Relaxed structures from a DFT study of Co(acac)2 adsorbed on Si-terminated CoSi2(111) precovered with 2.7 acac per nm²

They can include metastable forms and reference structures, such as a clean host or a free molecule. Learned potentials proposed many of the starting structures, and made any amorphous part.

A slab (C30Co49H42O12Si96, net moment 0.7 μB), relaxed in rev-vdW-DF2 with the first 72 atoms held:
229
Lattice="13.1029 0 0 -6.5515 11.3475 0 0 0 32.5" pbc="T T F"
Si 4.368 0 6
Si 10.919 0 6
Si 1.092 1.891 6
Si 7.643 1.891 6
Si -2.184 3.782 6
Si 4.368 3.782 6
Si 1.092 5.674 6
Si 7.643 5.674 6
Si -2.184 7.565 6
Si 4.368 7.565 6
Si -5.46 9.456 6
Si 1.092 9.456 6
Co 2.184 0 6.772
Co 8.735 0 6.772
Co -1.092 1.891 6.772
Co 5.46 1.891 6.772
Co 2.184 3.782 6.772
Co 8.735 3.782 6.772
Co -1.092 5.674 6.772
Co 5.46 5.674 6.772
Co -4.368 7.565 6.772
Co 2.184 7.565 6.772
Co -1.092 9.456 6.772
Co 5.46 9.456 6.772
Si 0 0 7.544
Si 6.552 0 7.544
Si 3.276 1.891 7.544
Si 9.827 1.891 7.544
Si 0 3.782 7.544
Si 6.552 3.782 7.544
Si -3.276 5.674 7.544
Si 3.276 5.674 7.544
Si 0 7.565 7.544
Si 6.552 7.565 7.544
Si -3.276 9.456 7.544
Si 3.276 9.456 7.544
Si 2.184 0 9.088
Si 8.735 0 9.088
Si -1.092 1.891 9.088
Si 5.46 1.891 9.088
Si 2.184 3.782 9.088
Si 8.735 3.782 9.088
Si -1.092 5.674 9.088
Si 5.46 5.674 9.088
Si -4.368 7.565 9.088
Si 2.184 7.565 9.088
Si -1.092 9.456 9.088
Si 5.46 9.456 9.088
Co 0 0 9.86
Co 6.552 0 9.86
Co 3.276 1.891 9.86
Co 9.827 1.891 9.86
Co 0 3.782 9.86
Co 6.552 3.782 9.86
Co -3.276 5.674 9.86
Co 3.276 5.674 9.86
Co 0 7.565 9.86
Co 6.552 7.565 9.86
Co -3.276 9.456 9.86
Co 3.276 9.456 9.86
Si 4.368 0 10.633
Si 10.919 0 10.633
Si 1.092 1.891 10.633
Si 7.643 1.891 10.633
Si -2.184 3.782 10.633
Si 4.368 3.782 10.633
Si 1.092 5.674 10.633
Si 7.643 5.674 10.633
Si -2.184 7.565 10.633
Si 4.368 7.565 10.633
Si -5.46 9.456 10.633
Si 1.092 9.456 10.633
Si 6.55 0 12.181
Si 3.278 1.886 12.174
Si 9.82 1.891 12.175
Si -0.006 3.783 12.168
Si 6.55 3.781 12.181
Si 3.28 5.672 12.167
Si 9.825 5.67 12.182
Si -0.01 7.566 12.173
Si 6.555 7.556 12.175
Si -3.278 9.454 12.181
Si 3.272 9.458 12.168
Si -6.548 11.343 12.168
Co 7.643 1.892 12.937
Co 7.644 5.671 12.939
Co -2.187 7.563 12.937
Co -2.185 11.346 12.935
Co 1.094 1.883 12.969
Co 4.37 3.783 12.954
Co 10.916 3.785 12.956
Co 1.082 5.674 12.964
Co 4.371 7.557 12.974
Co -5.456 9.454 12.953
Co 1.089 9.461 12.952
Co 4.36 11.346 12.973
Si 12.008 1.891 13.612
Si 2.183 3.782 13.608
Si 2.18 7.567 13.603
Si 5.463 9.454 13.611
Si 8.728 0.002 13.703
Si 5.454 1.884 13.688
Si 8.733 3.774 13.7
Si -1.099 5.675 13.705
Si 5.466 5.668 13.709
Si 8.728 7.557 13.699
Si -1.097 9.447 13.691
Si -4.365 11.342 13.702
Si -2.214 7.553 15.25
Si -2.184 11.317 15.246
Si 1.107 1.86 15.321
Si 7.619 1.881 15.25
Si 4.386 3.762 15.279
Si 10.897 3.786 15.282
Si 7.65 5.643 15.252
Si 1.056 5.681 15.315
Si 4.392 7.522 15.331
Si 7.655 9.431 15.28
Si 1.061 9.455 15.277
Si 4.321 11.338 15.33
Co 12.011 1.856 15.839
Co 2.16 3.785 15.836
Co 2.196 7.543 15.83
Co 5.432 9.445 15.841
Co 8.702 0.005 16.005
Co 5.447 1.857 15.98
Co 8.719 3.756 15.999
Co -1.11 5.688 16.01
Co 5.488 5.652 16.015
Co 8.722 7.531 15.999
Co -1.121 9.429 15.986
Co -4.351 11.331 16.005
Si -0.031 3.774 16.629
Si 3.283 1.886 16.674
Si 9.81 1.891 16.703
Si 6.544 3.752 16.686
Si 3.292 5.636 16.66
Si 9.815 5.655 16.686
Si -0.004 7.58 16.694
Si 6.562 7.561 16.711
Si -3.29 9.434 16.682
Si 3.231 9.445 16.664
Si -0.021 11.325 16.672
Si 6.563 11.302 16.659
O 3.104 2.625 18.288
O -0.199 3.38 18.326
O 0.677 7.828 18.328
O 10.41 2.065 18.371
O 3.097 5.554 18.382
O 6.406 8.245 18.355
O 3.198 9.228 18.392
O 6.372 11.117 18.379
H 5.402 1.311 18.867
H -1.611 9.154 18.939
H 8.164 3.419 19.024
H 8.684 6.932 18.991
C 3.945 2.769 19.285
H 0.611 5.634 19.319
C 0.388 8.621 19.329
C 10.164 2.876 19.372
C -0.657 3.944 19.421
C 7.229 8.406 19.361
C 3.662 5.271 19.532
C 2.689 9.653 19.522
C -6.099 10.92 19.512
H 1.357 1.482 19.677
C 4.704 1.564 19.7
H 4.029 0.697 19.8
C 8.756 2.939 19.841
C 7.975 7.201 19.81
C -1.032 8.668 19.761
H 3.948 11.346 19.758
C -1.938 3.694 19.92
C 4.111 4.007 19.919
H 7.297 6.338 19.915
H -1.447 7.651 19.856
C 1.378 9.409 19.94
H 8.333 1.928 19.96
H 4.557 7.148 19.965
C 7.423 9.663 19.957
C 0.267 4.906 20.074
C 0.74 0.807 20.297
H 1.169 4.376 20.435
C 3.844 6.447 20.435
C 3.622 10.474 20.351
H -0.2 1.355 20.483
H 2.89 6.992 20.523
H 5.273 1.721 20.624
H 4.533 9.894 20.574
H 8.537 7.368 20.738
H -1.175 9.234 20.69
H 8.637 3.52 20.764
H -2.211 4.247 20.82
H 4.645 3.979 20.868
H -0.2 5.42 20.922
H -5.105 9.664 20.886
H 1.078 9.91 20.863
H 1.239 0.616 21.254
H 3.164 10.807 21.291
H 4.185 6.154 21.436
H -2.652 10.631 22.143
H 11.444 2.022 22.512
H 1.015 7.481 22.497
H 6.711 4.744 22.564
O 3.032 1.584 23.129
C -2.221 10.967 23.1
C 4.229 1.12 23.197
Co 2.531 3.355 23.245
H -1.183 10.617 23.17
C 5.38 1.909 23.331
O 0.81 2.699 23.252
O 4.258 4.007 23.333
O 2.029 5.127 23.328
H 6.349 1.414 23.386
C 5.339 3.309 23.379
C -0.27 3.379 23.422
C 11.57 2.558 23.466
C 6.61 4.114 23.464
C -0.313 4.774 23.549
C 0.832 5.578 23.463
C 0.721 7.08 23.482
H 10.683 3.179 23.646
H 7.497 3.474 23.552
H -1.28 5.256 23.69
H -0.299 7.416 23.71
H -2.814 10.502 23.902
H 1.419 7.498 24.221
H 11.649 1.799 24.258
H 6.563 4.794 24.327
